First-principles data

Compound; Symmetry; Functional; Shear modulus μ [GPa]; Modulus of elasticity [GPa]
Pd6 Sb1 Sr2; No. 12; r2SCAN; 28; 77
Ba2 O6 Sb1 Sc1; No. 225; r2SCAN; 101; 248